Calculated properties

- clean (111) facet of Rh, reaction Hf(NMe2)4 → Hf(NMe2)3* + NMe2* (Hf(NMe2)4 = tetrakis(dimethylamido)hafnium) at a full inhibitor layer of butanethiol (bound by BuSH → C4H9S* + ½ H2; 7.0 per nm²), cell footprint 0.99 nm²: optB88-vdW//r2SCAN+rVV10 (remark: not checked against measurements; a structure isn't fully relaxed; a surface atom is drawn up, over an unknown barrier; its electronic state is in doubt; r2SCAN+rVV10's magnetism here may be an artefact; the top may be a constrained point on the way into the layer) TS energy relative to separated reactants 4.34 eV, shift of the transition-state energy by the inhibitor, inhibited less uninhibited surface, each at its best site 6.89 eV
- amorphous HfO2 with 6.7 OH per 100 Å² of surface, methoxo(methyl)bis(methylcyclopentadienyl)hafnium adsorbed on a full inhibitor layer of ethanol (bound by EtOH + OH* → C2H5O* + H2O; 5.9 per nm²), less one molecule per cell,, supercell area 1.19 nm², p_gas = 10 Pa: transition-state theory on HSE06-D3(BJ)//r2SCAN+rVV10 (remark: not checked against measurements; one patch of a glass that a learned potential made; with estimated vibrations) log10 θ_eq of the intact molecule at 250 °C, neglecting reactions -5.8
- clean (100) surface of TiN, reaction Hf(OtBu)4 → Hf(OtBu)3* + OtBu* (Hf(OtBu)4 = tetrakis(tert-butoxo)hafnium), cell footprint 1.78 nm²: RPBE//r2SCAN+rVV10 (remark: r2SCAN+rVV10 missed its lab check on barriers; crowded by its periodic images) activation energy E_a referenced to the adsorbed state 1.18 eV, TS energy relative to separated reactants 2.93 eV
- amorphous SiO2 with 4.1 OH per 100 Å² of surface, reaction [C8H17O3P]H* + MoO2Cl2 → [C8H17O3P]MoO2Cl* + HCl at a full inhibitor layer of octylphosphonic acid (bound by OctPO3H2 + OH* → PC8H18O3* + H2O; 4.1 per nm²), cell footprint 1.45 nm²: rev-vdW-DF2//r2SCAN+rVV10 (remark: not checked against measurements; an unconfirmed saddle; one patch of a glass that a learned potential made; the slab has a lower form) TS energy relative to separated reactants 0.58 eV, activation energy E_a referenced to the adsorbed state 1.03 eV
- clean (110) facet of Ta, reaction Ru(EtCp)2 → C14H17Ru* + H* (by C-H scission; Ru(EtCp)2 = bis(ethylcyclopentadienyl)ruthenium), cell footprint 1.23 nm²: r2SCAN+rVV10 partial charge of the reacting Ta atom at the transition state from Bader analysis 0.31 e, partial charge of the reacting C atom at the transition state from Bader analysis -0.64 e, partial charge of the reacting H atom at the transition state from Bader analysis -0.22 e
- a-Si2N2O with NH2, OH and NH surface densities of 1.7, 3.4 and 3.4 nm⁻², reaction O-H* + Hf(MeCp)2Me(OMe) → O-Hf(MeCp)2(OMe)* + CH4 (Hf(MeCp)2Me(OMe) = methoxo(methyl)bis(methylcyclopentadienyl)hafnium), supercell area 1.18 nm², p_gas = 10 Pa: transition-state theory on HSE06-D3(BJ)//r2SCAN+rVV10 (remark: r2SCAN+rVV10 missed its lab check on sticking probabilities; its edge-sharing tetrahedra may be unusually reactive; one patch of a glass that a learned potential made; the slab has a lower form; with estimated vibrations) decadic logarithm of the rate coefficient in s⁻¹ for reaction out of the adsorbed state at 250 °C 1.8
- clean (110) facet of Mo, reaction Ru(acac)2(CO)2 → C12H13O6Ru* + H* (by C-H scission; Ru(acac)2(CO)2 = bis(acetylacetonato)dicarbonylruthenium), cell footprint 1.54 nm²: RPBE//r2SCAN+rVV10 (remark: r2SCAN+rVV10 missed its lab check on barriers; a lower path may exist; the adsorbed molecule has a nearly broken bond) activation energy E_a referenced to the adsorbed state 0.72 eV
- Ru(0001) surface covered by disordered RuO2 with 3.8 OH/nm² (Ru native-oxide model), reaction C4H9S* → C4H8 + S* + H* at a full inhibitor layer of butanethiol (bound by BuSH + OH* → C4H9S* + H2O; 3.8 per nm²), cell footprint 1.57 nm²: transition-state theory on rev-vdW-DF2//r2SCAN+rVV10 (remark: r2SCAN+rVV10 missed its lab check on layers' densities and losses; its electronic state is in doubt; one patch of a glass that a learned potential made) E_a(forward, 250 °C) in the Arrhenius rate law 1.53 eV, lg(k_forward/s⁻¹) at 250 °C -1.4, log10 of the reverse rate constant in s⁻¹ at 250 °C 5.4, Arrhenius activation energy of the gaseous product's desorption step, 250 °C 0.54 eV, log10 of the desorption rate constant of the gaseous product in s⁻¹ at 250 °C 11.6
- amorphous Ta2O5 with 4.7 OH·nm⁻² following the surface reaction O-H* + Ru(dmpd)2 → O-Ru(dmpd)* + Hdmpd, reaction Ru(dmpd)* + H2 → RuH(dmpd)* + H* (with that H on an atom that held the fragment), supercell area 1.27 nm², p_gas = 10 Pa: transition-state theory on rev-vdW-DF2//r2SCAN+rVV10 (remark: not checked against measurements; a lower path may exist; an unconfirmed saddle; one patch of a glass that a learned potential made; the adsorbed and transition states count from slightly different forms of the surface; the precursor's own reaction is doubtful; the slab has a lower form; with estimated vibrations) decadic logarithm of the rate coefficient in s⁻¹ for reaction out of the adsorbed state at 250 °C 2.0
- bare Pt(111) versus amorphous Si3N4 with 4.3 NH2 and 4.3 NH per nm², initial uptake of tris(acetylacetonato)ruthenium with no inhibitor, precursor at 10 Pa: transition-state theory on r2SCAN+rVV10 (no better than guessing on published processes) (remark: this method missed its lab check on sticking probabilities; first steps on ideal surfaces, not a film's selectivity; one patch of a glass that a learned potential made; the slab has a lower form; this approach missed its lab check on selectivity; uptake on Pt(111) may be too high) lg of the substrate-to-substrate uptake rate ratio, Pt(111) divided by Si3N4, T = 150 °C 14.2, lg of the substrate-to-substrate uptake rate ratio, Pt(111) divided by Si3N4, T = 250 °C 13.0, lg of the substrate-to-substrate uptake rate ratio, Pt(111) divided by Si3N4, T = 350 °C 12.1
- amorphous Si3N4 with surface densities of 4.3 NH2 and 4.3 NH per nm², bis(hexafluoroacetylacetonato)copper adsorbed, supercell area 2.33 nm², p_gas = 10 Pa: transition-state theory on rev-vdW-DF2//r2SCAN+rVV10 (remark: not checked against measurements; a lower, reacted state exists; one patch of a glass that a learned potential made; the slab has a lower form) log10 θ_eq of the intact molecule at 250 °C, neglecting reactions -2.9
- clean (001) surface of C54-type TiSi2, reaction C4H12NSi* → CH3* + C3H9NSi* at a full inhibitor layer of bis(dimethylamino)dimethylsilane (bound by SiMe2(NMe2)2 → SiC4H12N* + C2H6N*; 1.3 per nm²), cell footprint 1.57 nm²: r2SCAN+rVV10 (remark: this method missed its lab check on layers' densities and losses; the products may lie far above their lowest places; the slab has a lower form) reaction energy to the adsorbed products 0.44 eV